DFT results

r2SCAN+rVV10 gives the reaction NH2(surface) + 1/2 Br2(g) → Br(surface) + 1/2 N2(g) + H2(g) on GaN(10$\bar{1}$0) with one NH$_{2}$ on each top Ga and one H on each top N, after 4.1 NH$_{2}$ per nm² are replaced by Br (0.99 nm² cell) (remark: not checked against measurements) a mean ΔE$_{rxn}$ from zero up to this coverage of -0.61 eV. r2SCAN+rVV10 gives the reaction H(surface) + HF(g) → F(surface) + H2(g) on Ge(100)-(2×1):H (one H on each dimer atom) with 4.7 H per nm² replaced by F (1.28 nm² cell) (remark: this method missed its lab check on metals) a mean ΔE$_{rxn}$ from zero up to this coverage of -0.31 eV and a mean differential reaction energy over the coverage step from 3.1 per nm² to this coverage of -0.22 eV. HSE06//r2SCAN+rVV10 predicts that the reaction N(g) → N(surface) on clean InP(110) surface after uptake of 4.1 N atoms/nm² (1.47 nm² cell) (remark: r2SCAN+rVV10 missed its lab check on metals; a rebuilt layer, which a real surface needn't reach) has a mean ΔE$_{rxn}$ from zero up to this coverage of -4.60 eV. RPBE//r2SCAN+rVV10 predicts that the reaction N(surface) + 3 HF(g) → 3 F(surface) + NH3(g) on initially bare (100) surface of ZrN after replacing 7.2 N per nm² with 3 F each (0.84 nm² cell) (remark: not checked against measurements; a rebuilt layer, which a real surface needn't reach) has a mean ΔE$_{rxn}$ from zero up to this coverage of -3.05 eV and a mean differential reaction energy over the coverage step from 4.8 per nm² to this coverage of -2.28 eV. HSE06//r2SCAN+rVV10 gives the reaction 1/2 Cl2(g) → Cl(surface) on clean In$_{0.5}$Ga$_{0.5}$As(110) surface after uptake of 11.0 Cl atoms/nm² (1.46 nm² cell) (remark: r2SCAN+rVV10 missed its lab check on metals; a rebuilt layer, which a real surface needn't reach; the alloy is an ordered stand-in) a mean ΔE$_{rxn}$ from zero up to this coverage of -1.47 eV and a mean differential reaction energy over the coverage step from 8.2 per nm² to this coverage of -1.17 eV. rev-vdW-DF2//r2SCAN+rVV10 gives the reaction HCl(g) → Cl(surface) + 1/2 H2(g) on initially bare CoSi2(111), ending in a Si-Co-Si trilayer, after adsorbing 8.2 Cl per nm² (1.10 nm² cell) (remark: not checked against measurements) a mean ΔE$_{rxn}$ from zero up to this coverage of -1.23 eV. rev-vdW-DF2//r2SCAN+rVV10 predicts that the reaction O(surface) + Cl2(g) → 2 Cl(surface) + 1/2 O2(g) on SiO$_{2}$(0001) (α-quartz, initially bare, Si-O-Si terminated) after O → 2 Cl substitution at 1.4 sites/nm² (1.44 nm² cell) (remark: not checked against measurements; a rebuilt layer, which a real surface needn't reach) has a mean ΔE$_{rxn}$ from zero up to this coverage of 0.65 eV. HSE06//r2SCAN+rVV10 gives the reaction HF(g) → HF(surface, split or whole) on initially bare rutile SnO2(110), after adsorbing 4.7 HF per nm² (1.29 nm² cell) (remark: not checked against measurements; sensitive to the slab's thickness) a mean ΔE$_{rxn}$ from zero up to this coverage of -1.79 eV and a mean differential reaction energy over the coverage step from 3.1 per nm² to this coverage of -1.58 eV. r2SCAN+rVV10 predicts that the reaction OH(surface) + HF(g) → F(surface) + H2O(g) on Si(111) (top Si atoms each bonded to one OH) after replacing 2.6 OH/nm² with F (1.15 nm² cell) (remark: this method missed its lab check on metals) has a mean ΔE$_{rxn}$ from zero up to this coverage of -0.33 eV and a mean differential reaction energy over the coverage step from 0.9 per nm² to this coverage of -0.33 eV. RPBE//r2SCAN+rVV10 gives the reaction HBr(g) → Br(surface) + 1/2 H2(g) on initially bare 4H-SiC(11-20), after adsorbing 7.5 Br per nm² (1.07 nm² cell) (remark: r2SCAN+rVV10 missed its lab check on metals) a mean ΔE$_{rxn}$ from zero up to this coverage of -0.65 eV. r2SCAN+rVV10 predicts that the reaction O(g) → O(surface) on O-covered buckled-dimer Si$_{0.5}$Ge$_{0.5}$(100)-p(2×2) (13.1 O per nm², starting from the bare surface) (1.23 nm² cell) (remark: this method missed its lab check on metals; a rebuilt layer, which a real surface needn't reach; one random arrangement of the alloy) has a mean ΔE$_{rxn}$ from zero up to this coverage of -7.04 eV. HSE06//r2SCAN+rVV10 predicts that the reaction O(surface) + Cl2(g) → 2 Cl(surface) + 1/2 O2(g) on initially bare tetragonal SrTiO3(001), TiO2-ended, after replacing 2.5 O per nm² by 2 Cl each (1.21 nm² cell) (remark: not checked against measurements) has a mean ΔE$_{rxn}$ from zero up to this coverage of -1.04 eV. r2SCAN+rVV10 predicts that the reaction O(surface) + Br2(g) → 2 Br(surface) + 1/2 O2(g) on initially bare WO$_{3}$(001) (monoclinic phase), 2.8 O/nm² exchanged, 2 Br in for every O out (1.08 nm² cell) (remark: not checked against measurements) has a mean ΔE$_{rxn}$ from zero up to this coverage of 0.66 eV. rev-vdW-DF2//r2SCAN+rVV10 predicts that the reaction 1/2 H2(g) → H(surface) on H-covered Mo(100) at a coverage of 20.2 H atoms/nm², starting from the clean surface (0.79 nm² cell) (remark: r2SCAN+rVV10 missed its lab check; r2SCAN+rVV10's magnetism here may be an artefact) has a mean ΔE$_{rxn}$ from zero up to this coverage of -0.62 eV and a mean differential reaction energy over the coverage step from 15.2 per nm² to this coverage of -0.62 eV. RPA@PBEsol//r2SCAN+rVV10 gives the reaction O(surface) + H2S(g) → S(surface) + H2O(g) on initially bare α-MoO3(010), after replacing 7.0 O per nm² by S (1.29 nm² cell) (remark: not checked against measurements; the slab may be too thin) a mean ΔE$_{rxn}$ from zero up to this coverage of -0.22 eV. RPBE//r2SCAN+rVV10 predicts that the reaction 1/2 O2(g) → O(surface) on initially bare RuAl(110), after adsorbing 4.0 O per nm² (1.00 nm² cell) (remark: r2SCAN+rVV10 missed its lab check; a rebuilt layer, which a real surface needn't reach; r2SCAN+rVV10's magnetism here may be an artefact) has a mean ΔE$_{rxn}$ from zero up to this coverage of -3.16 eV and a mean differential reaction energy over the coverage step from 1.0 per nm² to this coverage of -3.35 eV.